DFT results

## Bi4SeS5 (C2/m), (11-2) surface, ending in Bi2S2 over SeS, from the bulk band edges
HSE06 results
electron affinity (EA): 4.39 eV

## tetragonal MgTa2O6 (magnesium tantalate) (#136), (100) surface, terminated by 3 O over MgTa2, from the bulk band edges
r2SCAN results
electron affinity (EA): 4.88 eV

## tetragonal Hg2Se4Sn(001) surface (#82), terminated by half a layer of Hg over 2 Se, from the bulk band edges
r2SCAN+rVV10 results
electron affinity (EA): 5.10 eV

## tetragonal CaMn2O8Sr3(110) surface (#99), terminated by half a layer of O over Sr3CaMn2O4, from the bulk band edges
r2SCAN+U results
electron affinity (EA): 4.64 eV

## monoclinic S6SnTe2(100) surface (#12), terminated by Te over 2 S, from the bulk band edges
r2SCAN+rVV10 results
electron affinity (EA): 4.56 eV

## orthorhombic B6LiSi(001) surface (#64), terminated by LiB2 over B, from the bulk band edges
HSE06 results
electron affinity (EA): 3.37 eV

## ZnAl2Se4 (Fd-3m), (111) surface, ending in half a plane of Al over Se, from the bulk band edges
HSE06 results
electron affinity (EA): 4.63 eV

## CaTiTeO6 (P312), (0001) surface, ending in half a plane of Ca over 3 O, from the bulk band edges
r2SCAN results
electron affinity (EA): 2.63 eV

## CaBiO3 (R3), (10-17) surface, ending in Bi over O, from the bulk band edges
HSE06 results
electron affinity (EA): 3.26 eV

## trigonal As2CaMg2(0001) surface (#164), terminated by Mg over As, from the bulk band edges
r2SCAN results
electron affinity (EA): 2.10 eV

## Pr(HPO3)(H2PO2)·2H2O (P212121), (001) surface, ending in H over H and H, from the bulk band edges
r2SCAN+rVV10 results
remark: 4f levels left out
electron affinity (EA): 0.59 eV

## Ba2Sc2O5 (Pbam), (110) surface, ending in O over BaSc, from the bulk band edges
HSE06 results
electron affinity (EA): 0.91 eV

## rhombohedral F6GaLiRb2(0001) surface (#166), terminated by half a layer of Li over Rb, from the bulk band edges
HSE06 results
electron affinity (EA): -0.34 eV

## monoclinic As3PSi2Zn2(100) surface (#5), terminated by half a layer of As over ZnSi, from the bulk band edges
HSE06 results
electron affinity (EA): 3.93 eV

## BiCuS2 (Pnma), (100) surface, ending in S over S and Bi2Cu2, from the bulk band edges
HSE06 results
electron affinity (EA): 3.14 eV

## tetragonal CaO5Sr4(110) surface (#87), terminated by SrO over SrO, from the bulk band edges
r2SCAN results
electron affinity (EA): 0.09 eV

## tetragonal AgInS4Zn2(101) surface (#121), terminated by half a layer of Ag over S, from the bulk band edges
HSE06 results
electron affinity (EA): 4.27 eV

## orthorhombic Ag3NaO2(011) surface (#72), terminated by half a layer of Na over O, from the bulk band edges
HSE06 results
electron affinity (EA): 2.60 eV

## orthorhombic CrO6WY(100) surface (#33), terminated by half a layer of O over half a layer of O, WO, Cr, O, Y, 2 O, 2 O, Y, O, Cr, WO, 2 O, 2 O and WO, from the bulk band edges
HSE06 results
electron affinity (EA): 4.86 eV

## monoclinic O4TaV(111) surface (#13), terminated by O over O and O, from the bulk band edges
HSE06 results
electron affinity (EA): 3.66 eV

## ZnAlON (Pmc21), (010) surface, ending in O over Al, from the bulk band edges
HSE06 results
electron affinity (EA): 2.89 eV

## 3R-WSe2 (R3m), (0001) surface, ending in Se over W, from the bulk band edges
HSE06 results
electron affinity (EA): 3.58 eV
lab value: WSe2 (P63/mmc): electron affinity 4 eV (n-type)

## orthorhombic BaP4Te2(101) surface (#62), terminated by half a layer of Te over Ba, from the bulk band edges
HSE06 results
electron affinity (EA): 3.16 eV

## monoclinic Ga2Mg2N4Sr(010) surface (#8), terminated by Ga2Mg2N4Sr over Ga2Mg2N4Sr, from the bulk band edges
r2SCAN results
electron affinity (EA): 2.19 eV

## monoclinic Ca2N3Nb(20-1) surface (#15), terminated by N over Ca2NbN, from the bulk band edges
HSE06 results
electron affinity (EA): 1.83 eV

## Sr4SnSe5 (I4), (100) surface, ending in SrSe over SrSe, SrSe and SrSe, from the bulk band edges
r2SCAN+rVV10 results
electron affinity (EA): 1.91 eV

## βII-lithium iron silicate(110) surface, terminated by Fe over O, from the bulk band edges
HSE06 results
electron affinity (EA): 0.98 eV

## orthorhombic LuAP(001) surface, terminated by O over 2 O and Lu, from the bulk band edges
r2SCAN results
electron affinity (EA): -0.34 eV

## corundum-type In2O3 (R-3c), (01-12) surface, ending in O over In, from the bulk band edges
HSE06 results
electron affinity (EA): 4.44 eV
lab value: In2O3 (Ia-3): electron affinity 4.3 eV

## In3GaN4 (Cm), (001) surface, ending in half a plane of In over In and N, from the bulk band edges
HSE06 results
electron affinity (EA): 3.87 eV

## triclinic CaCr2O8P2(001) surface (#2), terminated by half a layer of Cr over O, from the bulk band edges
r2SCAN+U results
electron affinity (EA): 2.98 eV

## wurtzite-derived Mg2N3Sb(110) surface, terminated by MgSbN2 over MgN, from the bulk band edges
r2SCAN results
electron affinity (EA): 3.72 eV